First-principles data

With transition-state theory on optB88-vdW//r²SCAN+rVV10, we obtain for the reaction [C6H4N3]* + Ru(tmm)(CO)3 → [C6H4N3]Ru(tmm)(CO)2* + CO (Ru(tmm)(CO)3 = tricarbonyl(trimethylenemethane)ruthenium) at a full inhibitor layer of benzotriazole (bound by benzotriazole → C6H4N3* + ½ H2; 5.0 per nm²) on bare TiN(100) slab (1.78 nm² supercell, gas pressure 10 Pa) (remark: not checked against measurements; from a constrained structure, not a true saddle; other bonds change too; the final products' energy is unknown; with estimated vibrations) a log10(net TOF / s⁻¹) at 150 °C, without competing reactions of -71.1, a log10(net TOF / s⁻¹) at 250 °C, without competing reactions of -58.0 and a log10(net TOF / s⁻¹) at 350 °C, without competing reactions of -49.0.

With transition-state theory on r²SCAN+rVV10, we obtain for the reaction Hf(NO3)4 → HfN4O12* (scission of its N-O bond) on pristine Mo(110) (1.12 nm² supercell, gas pressure 10 Pa) (remark: this method missed its lab check on sticking probabilities; a lower, reacted state exists; an upper limit; no saddle was found; other bonds change too) a log10(net TOF / s⁻¹) at 150 °C, without competing reactions of 4.1, a log10(net TOF / s⁻¹) at 250 °C, without competing reactions of 4.0, a log10(net TOF / s⁻¹) at 350 °C, without competing reactions of 4.0 and a log10(net TOF / s⁻¹) at 450 °C, without competing reactions of 4.0.

With transition-state theory on HSE06-D3(BJ)//r²SCAN+rVV10, we obtain for the reaction O-H* + MoO2Cl2 → O-MoO2Cl* + HCl at a full inhibitor layer of butyl(dimethylamino)dimethylsilane (bound by SiMe2(nBu)(NMe2) + H* → SiC6H15* + C2H7N; 2.7 per nm²) on a-Al<sub>2</sub>O<sub>3</sub> slab with 7.2 surface OH per nm² (1.11 nm² supercell, gas pressure 10 Pa) (remark: not checked against measurements; one patch of a glass that a learned potential made; the slab has a lower form; with estimated vibrations) a log10(net TOF / s⁻¹) at 250 °C, without competing reactions of -13.4, a log10(net TOF / s⁻¹) at 400 °C, without competing reactions of -10.6 and a log10(net TOF / s⁻¹) at 550 °C, without competing reactions of -8.9.

Calculations on the reaction Cl* + MoOCl4 → MoOCl5* (bound by one of its O in the place of that Cl) on (-111) facet of monoclinic HfO<sub>2</sub> bearing 2.3 terminal and 6.9 bridging chlorine atoms per square nanometer (1.31 nm² supercell, gas pressure 10 Pa) with transition-state theory on HSE06-D3(BJ)//r²SCAN+rVV10 (remark: r2SCAN+rVV10 missed its lab check on sticking probabilities; includes the strain of a crowded layer; the product can fall back, so it assumes a further step that takes 1 s) yield a log10(net TOF / s⁻¹) at 150 °C, without competing reactions of -12.5, a log10(net TOF / s⁻¹) at 250 °C, without competing reactions of -12.7, a log10(net TOF / s⁻¹) at 350 °C, without competing reactions of -12.9 and a log10(net TOF / s⁻¹) at 450 °C, without competing reactions of -12.9.

With transition-state theory on r²SCAN+rVV10, we obtain for the reaction O-H* + RuO4 → O-RuO3(OH)* at a full inhibitor layer of (dimethylamino)trimethylsilane (bound by SiMe3(NMe2) + H* → SiC3H9* + C2H7N; 2.8 per nm²) on a-SiO<sub>2</sub> slab with 4.1 surface OH per nm² (1.45 nm² supercell, gas pressure 10 Pa) (remark: not checked against measurements; one patch of a glass that a learned potential made; the product can fall back, so it assumes a further step that takes 1 s; the slab has a lower form; with estimated vibrations) a log10(net TOF / s⁻¹) at 150 °C, without competing reactions of -27.3, a log10(net TOF / s⁻¹) at 250 °C, without competing reactions of -24.4 and a log10(net TOF / s⁻¹) at 350 °C, without competing reactions of -22.4.

Calculations on the reaction N-H* + CoCp(CO)2 → N-Co(CO)2* + CpH (CoCp(CO)2 = dicarbonyl(cyclopentadienyl)cobalt) on amorphous Si3N4 with 4.3 NH2 and 4.3 NH per nm² (1.16 nm² cell, gas at 10 Pa) with transition-state theory on optB88-vdW//r²SCAN+rVV10 (remark: r2SCAN+rVV10 missed its lab check on sticking probabilities; its edge-sharing tetrahedra may be unusually reactive; one patch of a glass that a learned potential made; the slab has a lower form; with estimated vibrations) yield a log10(net TOF / s⁻¹) at 150 °C, without competing reactions of -12.2, a log10(net TOF / s⁻¹) at 250 °C, without competing reactions of -10.3, a log10(net TOF / s⁻¹) at 350 °C, without competing reactions of -9.1 and a log10(net TOF / s⁻¹) at 450 °C, without competing reactions of -8.1.

With transition-state theory on optB88-vdW//r²SCAN+rVV10, we obtain for the reaction benzotriazole → C6H4N3* + H* (by C-H scission) on pristine Cu(111) (0.88 nm² supercell, gas pressure 10 Pa) (remark: r2SCAN+rVV10 missed its lab check on sticking probabilities; assumes that the H is carried off; with estimated vibrations) a log10(net TOF / s⁻¹) at 150 °C, without competing reactions of -3.5, a log10(net TOF / s⁻¹) at 250 °C, without competing reactions of -2.9, a log10(net TOF / s⁻¹) at 350 °C, without competing reactions of -2.5 and a log10(net TOF / s⁻¹) at 450 °C, without competing reactions of -2.1.

Calculations on the reaction HfCp2Me2 → Hf(C5H5)2Me* + Me* (HfCp2Me2 = bis(cyclopentadienyl)dimethylhafnium) at a full inhibitor layer of acetic acid (bound by AcOH → C2H3O2* + ½ H2; 7.4 per nm²), less one molecule per cell, on pristine W(110) (1.48 nm² supercell, gas pressure 10 Pa) with transition-state theory on rev-vdW-DF2//r²SCAN+rVV10 (remark: not checked against measurements; from a constrained structure, not a true saddle; the final products' energy is unknown; the inhibitors move aside, over an unknown barrier; with estimated vibrations) yield a log10(net TOF / s⁻¹) at 150 °C, without competing reactions of -64.1, a log10(net TOF / s⁻¹) at 250 °C, without competing reactions of -52.6 and a log10(net TOF / s⁻¹) at 350 °C, without competing reactions of -44.8.

Calculations on the reaction Hf(NMe2)4 → C8H23HfN4* + H* (by C-H scission; Hf(NMe2)4 = tetrakis(dimethylamido)hafnium) at a full inhibitor layer of benzotriazole (bound by benzotriazole → C6H5N3*; 1.9 per nm²) on bare Ru(0001) (1.57 nm² cell, gas at 10 Pa) with transition-state theory on optB88-vdW//r²SCAN+rVV10 (remark: not checked against measurements; assumes that the H is carried off; with estimated vibrations) yield a log10(net TOF / s⁻¹) at 150 °C, without competing reactions of 1.1, a log10(net TOF / s⁻¹) at 250 °C, without competing reactions of -0.4 and a log10(net TOF / s⁻¹) at 350 °C, without competing reactions of -1.4.

Calculations on the reaction N-H* + Si3H8 → N-SiH(SiH3)2* + H2 on amorphous Si<sub>2</sub>N<sub>2</sub>O functionalized with NH<sub>2</sub> at 1.7/nm², OH at 3.4/nm² and NH at 3.4/nm² (1.18 nm² supercell, gas pressure 10 Pa) with transition-state theory on optB88-vdW//r²SCAN+rVV10 (remark: r2SCAN+rVV10 missed its lab check on sticking probabilities; its edge-sharing tetrahedra may be unusually reactive; one patch of a glass that a learned potential made; the slab has a lower form; with estimated vibrations) yield a log10(net TOF / s⁻¹) at 150 °C, without competing reactions of -13.2, a log10(net TOF / s⁻¹) at 250 °C, without competing reactions of -10.9, a log10(net TOF / s⁻¹) at 350 °C, without competing reactions of -9.4 and a log10(net TOF / s⁻¹) at 450 °C, without competing reactions of -8.3.